Relaxed structures from a DFT study of one Cs atom on free-standing monolayer 1H-MoS2 with O in place of both S atoms of one column

They can include metastable forms and reference structures, such as a clean host or a free molecule. Learned potentials proposed many of the starting structures, and made any amorphous part.

A slab (CsMo27O2S52, net moment 1 μB), relaxed in r2SCAN+rVV10:
82
Lattice="14.2758 8.2421 0 -14.2758 8.2421 0 0 0 17" pbc="T T F"
S -1.572 2.713 5.774
S 1.568 2.709 5.771
S -4.755 2.77 5.778
S 4.754 2.767 5.779
S -9.533 5.527 5.776
S -6.352 5.521 5.781
S -3.171 5.498 5.78
S -0.001 5.499 5.776
S 3.167 5.498 5.781
S 6.349 5.519 5.781
S 9.536 5.529 5.776
S -11.165 8.28 5.771
S -7.95 8.27 5.781
S -4.759 8.266 5.783
S -1.588 8.26 5.781
S 1.585 8.258 5.781
S 4.759 8.264 5.783
S 7.949 8.272 5.781
S 11.164 8.28 5.774
S -6.341 11.016 5.781
S -3.157 11.024 5.781
S 0.002 11.016 5.778
S 3.157 11.024 5.78
S 6.339 11.013 5.781
S -1.543 13.805 5.773
S 1.544 13.801 5.774
O 0.003 0.025 6.152
Mo -1.469 0.872 7.31
Mo 1.474 0.874 7.31
Mo -6.347 3.686 7.334
Mo -3.166 3.662 7.332
Mo 0.002 3.654 7.324
Mo 3.158 3.658 7.332
Mo 6.344 3.686 7.333
Mo -7.946 6.439 7.331
Mo -4.757 6.427 7.334
Mo -1.587 6.419 7.332
Mo 1.583 6.418 7.331
Mo 4.756 6.426 7.333
Mo 7.945 6.438 7.332
Mo -11.13 6.451 7.324
Mo 11.132 6.45 7.324
Mo -9.548 9.182 7.332
Mo -6.352 9.182 7.333
Mo -3.169 9.186 7.333
Mo -0.001 9.179 7.334
Mo 3.168 9.185 7.334
Mo 6.35 9.181 7.333
Mo 9.545 9.188 7.332
Mo -4.748 11.938 7.332
Mo -1.566 11.949 7.332
Mo 1.569 11.947 7.332
Mo 4.746 11.935 7.332
Mo 0.001 14.81 7.31
O 0.004 0.025 8.485
S -1.564 2.702 8.872
S 1.561 2.699 8.875
S -4.755 2.77 8.886
S 4.753 2.767 8.884
S -9.538 5.529 8.88
S -6.354 5.522 8.884
S -3.169 5.498 8.884
S 0 5.493 8.88
S 3.166 5.498 8.883
S 6.351 5.519 8.884
S 9.54 5.531 8.881
S -11.178 8.279 8.875
S -7.951 8.269 8.883
S -4.759 8.266 8.884
S -1.588 8.258 8.884
S 1.585 8.255 8.884
S 4.759 8.264 8.884
S 7.95 8.271 8.883
S 11.176 8.279 8.872
S -6.34 11.017 8.884
S -3.158 11.026 8.883
S 0.002 11.016 8.886
S 3.157 11.025 8.884
S 6.338 11.014 8.884
S -1.538 13.816 8.873
S 1.538 13.813 8.872
Cs 14.219 8.242 11.229
